According to r²SCAN+rVV10 with HSE06 band edges, the trigonal SnS₂ (0001)/monoclinic PbTi₃O₇ (001) interface has a valence band lineup (SnS₂ measured from PbTi₃O₇) of -0.888 eV and a conduction band lineup (SnS₂ measured from PbTi₃O₇) of -1.89 eV.
At the r²SCAN+rVV10 with HSE06 band edges level, the hexagonal MoSe₂ (0001)/trigonal Ag₂BaS₂ (0001) interface shows a valence band lineup (MoSe₂ measured from Ag₂BaS₂) of -0.0899 eV and a conduction band lineup (MoSe₂ measured from Ag₂BaS₂) of -0.675 eV.
At the r²SCAN+rVV10 with HSE06 band edges level, the monoclinic LaNbO₄ (010)/TiO₂ (100) (P4₂/mnm) interface shows a valence band lineup (LaNbO₄ measured from TiO₂) of -0.357 eV and a conduction band lineup (LaNbO₄ measured from TiO₂) of 1.53 eV.
At the r²SCAN+rVV10 with HSE06 band edges level, the cubic NaCl (100)/3R-CuCrO₂ (1-102) interface shows a valence band lineup (NaCl measured from CuCrO₂) of -2.65 eV and a conduction band lineup (NaCl measured from CuCrO₂) of 0.777 eV.
At the r²SCAN+rVV10 with HSE06 band edges level, the 4H SiC (10-10)/orthorhombic AlGaN₂ (010) [wurtzite (10-10)] interface shows a valence band lineup (SiC measured from AlGaN₂) of 1.03 eV and a conduction band lineup (SiC measured from AlGaN₂) of -0.220 eV.
According to r²SCAN+rVV10 with HSE06 band edges, the orthorhombic SrHfO₃ (001)/tetragonal Ga₂AsP (100) [zincblende (110)] interface has a valence band lineup (SrHfO₃ measured from Ga₂AsP) of -3.46 eV and a conduction band lineup (SrHfO₃ measured from Ga₂AsP) of 0.520 eV.
At the r²SCAN+rVV10 with HSE06 band edges level, the cubic SrS (100)/cubic SnF₃ (100) interface shows a valence band lineup (SrS measured from SnF₃) of 0.904 eV and a conduction band lineup (SrS measured from SnF₃) of 0.350 eV.
According to r²SCAN+rVV10 with HSE06 band edges, the ReO3-type ScF₃ (110)/rhombohedral LaSb₅O₁₂ (10-14) interface has a valence band lineup (ScF₃ measured from LaSb₅O₁₂) of -2.85 eV and a conduction band lineup (ScF₃ measured from LaSb₅O₁₂) of 1.24 eV.